Simulation summary

formula	case	functional	remark	equilibrium charge state over the entire bandgap of amorphous Si3N4 [e]
Si dangling bond (backed by three N) with added H near the interface of SiO2 on Si3N4	6.8 Å into the a-Si3N4 from interface 1	r2SCAN	one site in one model; shallow levels aren't counted; a lower structure may be missing	0.00